DFT results

[RPBE] niobium solute at the Σ5 (210)[001] coincidence-site-lattice symmetric tilt boundary in bcc molybdenum, 0.89 nm² per solute atom (remark: the same calculation in r2SCAN missed its lab check): segregation energy from a substitutional site in bulk Mo (negative if bound) (most stable site) = -0.20 eV
[RPBE] Mg at the Mo(001)/TiN(001) coincidence interface, one solute per 0.79 nm² of interface, lattice-matched at 8:9 surface cells with a 45° twist, mismatch strain of -0.7% and -0.7% taken up by TiN (remark: not checked against measurements; an idealized interface, with no sites tried inside the TiN): segregation energy from a substitutional site in bulk Mo (negative if bound) (most stable site) = -0.73 eV